Calculated properties

formula & symmetry & case & method & result \\
\hline
Ti2NbAl5 & I4/mmm & shear strain of +6.75% between the [100] and [001] directions & DFT-r2SCAN & density of states within about 0.2 eV of the Fermi level 0.578 states/eV per atom; energy relative to the unstrained cell 26.29 meV/atom; shear stress 7.824 GPa \\
FeCuNi3 & Imm2 & - & DFT-HSE06 & density of states within about 0.2 eV of the Fermi level 0.333 states/eV per atom; spin polarisation near the Fermi level -40.90 %; largest spin moment on one atom 3.304 μB \\
PtP2O2 & R-3m & - & rev-vdW-DF2 & density of states within about 0.2 eV of the Fermi level 0.273 states/eV per atom \\
PtLi8 & I4/mmm & -1.2% (001) biaxial strain & DFT-PBEsol & density of states within about 0.2 eV of the Fermi level 0.398 states/eV per atom; energy relative to the unstrained cell 0.636 meV/atom; mean in-plane stress, positive in tension -0.232 GPa \\
Sc3RhNi2Ge3 & Amm2 & - & AM05 & density of states within about 0.2 eV of the Fermi level 0.504 states/eV per atom \\
L12 PtCo3 & - & - & DFT-PBEsol & density of states within about 0.2 eV of the Fermi level 1.215 states/eV per atom; mean Fermi velocity 3.291 10⁵ m/s; spin polarisation near the Fermi level -63.92 %; shear modulus (Hill average) 112.5 GPa; Young's modulus (Hill average) 291.3 GPa; elastic constant C11 321.3 GPa \\
IrGe & P213 & - & DFT (LDA) & density of states within about 0.2 eV of the Fermi level 0.185 states/eV per atom \\
Hf5Ta & P-62m & - & r2SCAN-L & density of states within about 0.2 eV of the Fermi level 1.143 states/eV per atom \\
Ta2Ti2BiSb & I4mm & - & WC & density of states within about 0.2 eV of the Fermi level 0.622 states/eV per atom \\
B2 RuGa & Pm-3m & -0.75% biaxial strain in the (001) plane & optB88-vdW & density of states within about 0.2 eV of the Fermi level 0.946 states/eV per atom; mean Fermi velocity 4.635 10⁵ m/s; energy relative to the unstrained cell 1.288 meV/atom; mean in-plane stress, positive in tension -2.097 GPa \\
Pd2NiSn4 & R-3m & - & HISS & density of states within about 0.2 eV of the Fermi level 0.269 states/eV per atom \\
Ga5N4Sb & R3m & - & DFT-HSE06 & density of states within about 0.2 eV of the Fermi level 0.092 states/eV per atom \\
TiMnCoGa & F-43m & -2.4% (001) biaxial strain & mTASK & density of states within about 0.2 eV of the Fermi level 0.407 states/eV per atom; mean Fermi velocity 3.228 10⁵ m/s; spin polarisation near the Fermi level -4.78 %; largest spin moment on one atom 3.874 μB \\
RuPdP & F-43m & - & DFT-r2SCAN & density of states within about 0.2 eV of the Fermi level 0.382 states/eV per atom; mean Fermi velocity 7.428 10⁵ m/s \\
Mg3LaSc2 & P4/mmm & - & HSE12+SOC & density of states within about 0.2 eV of the Fermi level 0.641 states/eV per atom \\
TaPd3Si5 & Imm2 & with the lattice vectors of TaNi3Si5 & MS-PBEl & density of states within about 0.2 eV of the Fermi level 0.466 states/eV per atom \\